Calculated properties

tetragonal Ca2Ni3AlSi4 (P-4m2, #115), Al-site Sn (Sn_Al), 1/4 substitution | DFT (PBEsol) | substitutional energy 0.85 eV
hexagonal SrAuAs (P-6m2, #187), (11-20) facet, t_film = 11.0 Å | r2SCAN meta-GGA | surface energy γ 0.81 J m⁻²